{"compound": "SrFe12O19", "space_group": "P63/mmc", "method": "r²SCAN+U", "remark": "the highest polar mode's", "zone-centre transverse optical phonon frequency [1/cm]": 693}
{"compound": "K2SO4", "space_group": "Pnma", "method": "PBE0", "remark": "the highest polar mode's", "zone-centre transverse optical phonon frequency [1/cm]": 1184}
{"compound": "Rb2ZrF6", "space_group": "P-3m1", "method": "PBE+D3", "remark": "the highest polar mode's", "zone-centre transverse optical phonon frequency [1/cm]": 481}
{"compound": "TbMnO3", "space_group": "Pnma", "method": "PBE+U", "remark": "the highest polar mode's", "zone-centre transverse optical phonon frequency [1/cm]": 547}
{"compound": "zinc blende CuI", "measured": "zone-centre TO phonon = 16.5 meV", "method": "rVV10", "zone-centre transverse optical phonon frequency [1/cm]": 124}
{"compound": "ceria (CeO2)", "space_group": "Fm-3m", "measured": "zone-centre TO phonon = 275 cm⁻¹ (fluorite)", "method": "PBEsol", "zone-centre transverse optical phonon frequency [1/cm]": 276}
{"compound": "B1 LiF", "measured": "zone-centre TO phonon = 306 cm⁻¹ (295 K, main oscillator of two-oscillator fit, infrared reflectivity oscillator fit)", "method": "r²SCAN+D4", "zone-centre transverse optical phonon frequency [1/cm]": 325}
{"compound": "cubic InAs", "space_group": "F-43m", "measured": "zone-centre TO phonon = 217 cm⁻¹ (bulk)", "method": "BLYP", "zone-centre transverse optical phonon frequency [1/cm]": 186}